Calculated properties

C14H8N2O2 (P21/c) by r2SCAN with spin–orbit coupling => valence spin splitting 0.00 meV, valence spin splitting coefficient α 0.00 eV Å, conduction spin splitting 0.00 meV, conduction spin splitting coefficient α 0.00 eV Å
Bi2ScS4Br (C2/m) by r2SCAN with spin–orbit coupling => valence spin splitting 0.00 meV, valence spin splitting coefficient α 0.00 eV Å, conduction spin splitting 0.00 meV, conduction spin splitting coefficient α 0.00 eV Å
PbLa2Br8 (C2/m) by r2SCAN with spin–orbit coupling => valence spin splitting 0.00 meV, valence spin splitting coefficient α 0.00 eV Å, conduction spin splitting 0.00 meV, conduction spin splitting coefficient α 0.00 eV Å
MgF2·2H2O (C2/m) by r2SCAN with spin–orbit coupling => valence spin splitting 0.00 meV, valence spin splitting coefficient α 0.00 eV Å, conduction spin splitting 0.00 meV, conduction spin splitting coefficient α 0.00 eV Å
Rb2Zn3O4 (C2/c) by r2SCAN with spin–orbit coupling => valence spin splitting 0.00 meV, valence spin splitting coefficient α 0.00 eV Å, conduction spin splitting 0.00 meV, conduction spin splitting coefficient α 0.00 eV Å
Fr4AuBr3 (Cmmm) by r2SCAN with spin–orbit coupling => valence spin splitting 0.00 meV, valence spin splitting coefficient α 0.00 eV Å, conduction spin splitting 0.00 meV, conduction spin splitting coefficient α 0.00 eV Å
Ba6Mg7F26 (Immm) by r2SCAN with spin–orbit coupling => valence spin splitting 0.00 meV, valence spin splitting coefficient α 0.00 eV Å, conduction spin splitting 0.00 meV, conduction spin splitting coefficient α 0.00 eV Å
C11H9ClN4O4 (P-1) by r2SCAN with spin–orbit coupling => valence spin splitting 0.00 meV, valence spin splitting coefficient α 0.00 eV Å, conduction spin splitting 0.00 meV, conduction spin splitting coefficient α 0.00 eV Å
Mg4Se3S (Pmn21) by r2SCAN with spin–orbit coupling => valence spin splitting 2 meV, valence spin splitting coefficient α 0.09 eV Å, conduction spin splitting 0.00 meV
PbBi2Ta2O9 (Cmcm) by r2SCAN with spin–orbit coupling => valence spin splitting 0.00 meV, valence spin splitting coefficient α 0.00 eV Å, conduction spin splitting 0.00 meV, conduction spin splitting coefficient α 0.00 eV Å
RbAlS3 (Cc) by r2SCAN with spin–orbit coupling => valence spin splitting 0.00 meV, conduction spin splitting 6 meV
α-LaB3O6 by r2SCAN with spin–orbit coupling => valence spin splitting 0.00 meV, valence spin splitting coefficient α 0.00 eV Å, conduction spin splitting 0.00 meV, conduction spin splitting coefficient α 0.00 eV Å
SrAlF5 (P21/c) by r2SCAN with spin–orbit coupling => valence spin splitting 0.00 meV, valence spin splitting coefficient α 0.00 eV Å, conduction spin splitting 0.00 meV, conduction spin splitting coefficient α 0.00 eV Å
Ac3Mg2VO9 (P-3m1) by r2SCAN with spin–orbit coupling => valence spin splitting 0.00 meV, valence spin splitting coefficient α 0.00 eV Å, conduction spin splitting 0.00 meV, conduction spin splitting coefficient α 0.00 eV Å
Pb4Sn3WO13 (R3m) by r2SCAN with spin–orbit coupling => valence spin splitting 1 meV, conduction spin splitting 0.00 meV
CaSc2Te4 (Imma) by r2SCAN with spin–orbit coupling => valence spin splitting 0.00 meV, valence spin splitting coefficient α 0.00 eV Å, conduction spin splitting 0.00 meV, conduction spin splitting coefficient α 0.00 eV Å
C21H14O2S (P21) by r2SCAN with spin–orbit coupling => valence spin splitting 0.00 meV, conduction spin splitting 0.00 meV
C14H8N2 (P21/c) by r2SCAN with spin–orbit coupling => valence spin splitting 0.00 meV, valence spin splitting coefficient α 0.00 eV Å, conduction spin splitting 0.00 meV, conduction spin splitting coefficient α 0.00 eV Å
LiNbO3-type ZnTiO3 by r2SCAN with spin–orbit coupling => valence spin splitting 0.00 meV, conduction spin splitting 13 meV
C6H18B3Cl6N3Si3 (R3c) by r2SCAN with spin–orbit coupling => valence spin splitting 0.00 meV, conduction spin splitting 0.00 meV
CsCdAuS2 (Cmme) by r2SCAN with spin–orbit coupling => valence spin splitting 0.00 meV, valence spin splitting coefficient α 0.00 eV Å, conduction spin splitting 0.00 meV, conduction spin splitting coefficient α 0.00 eV Å
NaBeInBr4 (P21/m) by r2SCAN with spin–orbit coupling => valence spin splitting 0.00 meV, valence spin splitting coefficient α 0.00 eV Å, conduction spin splitting 0.00 meV, conduction spin splitting coefficient α 0.00 eV Å
C8H16CdCl4N6 (P-1) by r2SCAN with spin–orbit coupling => valence spin splitting 0.00 meV, valence spin splitting coefficient α 0.00 eV Å, conduction spin splitting 0.00 meV, conduction spin splitting coefficient α 0.00 eV Å
IrTe2Br (R3m) by r2SCAN with spin–orbit coupling => valence spin splitting 0.00 meV, conduction spin splitting 60 meV, conduction spin splitting coefficient α 0.47 eV Å
Ga2I3 (P21/c) by r2SCAN with spin–orbit coupling => valence spin splitting 0.00 meV, valence spin splitting coefficient α 0.00 eV Å, conduction spin splitting 0.00 meV, conduction spin splitting coefficient α 0.00 eV Å
SrHAt (P4/nmm) by r2SCAN with spin–orbit coupling => valence spin splitting 0.00 meV, valence spin splitting coefficient α 0.00 eV Å, conduction spin splitting 0.00 meV, conduction spin splitting coefficient α 0.00 eV Å
C6H16BrN (P21) by r2SCAN with spin–orbit coupling => valence spin splitting 0.00 meV, conduction spin splitting 0.00 meV
Ac4N2Te2S (C2/m) by r2SCAN with spin–orbit coupling => valence spin splitting 0.00 meV, valence spin splitting coefficient α 0.00 eV Å, conduction spin splitting 0.00 meV, conduction spin splitting coefficient α 0.00 eV Å
Be4H7Cl (Pmn21) by r2SCAN with spin–orbit coupling => valence spin splitting 0.00 meV, conduction spin splitting 0.00 meV
K2SnSi6O15 (P-1) by r2SCAN with spin–orbit coupling => valence spin splitting 0.00 meV, valence spin splitting coefficient α 0.00 eV Å, conduction spin splitting 0.00 meV, conduction spin splitting coefficient α 0.00 eV Å
C30H22 (P-1) by r2SCAN with spin–orbit coupling => valence spin splitting 0.00 meV, valence spin splitting coefficient α 0.00 eV Å, conduction spin splitting 0.00 meV, conduction spin splitting coefficient α 0.00 eV Å
KNa2AsBr6 (R3) by r2SCAN with spin–orbit coupling => valence spin splitting 72 meV, conduction spin splitting 71 meV